Computed values

Within PBE0+SOC, orthorhombic NaLi₂Lu₃Rh₃Sb₃ (#44) is found to have a LiLuRhSb–NaLuRhSb mixing energy (F4̄3m endmembers as reference) of 5.540 meV atom⁻¹.